First-principles data

Formula & Space group & System & Functional & Remark & Result \\
\hline
SnS/PbBi$_{2}$Te$_{4}$ vdW heterojunction & - & - & r2SCAN+rVV10 & unreliable, as it has next to no gap & interlayer dipole step -0.099 eV \\
Ba$_{2}$IrAu$_{3}$Sn$_{4}$ & #115 & - & r2SCAN & - & V$_{zz}$ at the Ir nucleus 3.65 ×10²¹ V/m²; quadrupole asymmetry parameter for iridium 0.00 \\
B-Nb$_{2}$O$_{5}$ & - & O vacancy, site 8f at 0.11 0.45 0.97 & r2SCAN with HSE06 band edges & further charges may be stable & (2+/1+) double donor level below the conduction band 0.57 eV \\
MnPdPt$_{2}$ & #139 & - & r2SCAN & - & V$_{zz}$ at the Pt nucleus 2.08 ×10²¹ V/m²; quadrupole asymmetry parameter for platinum 0.00 \\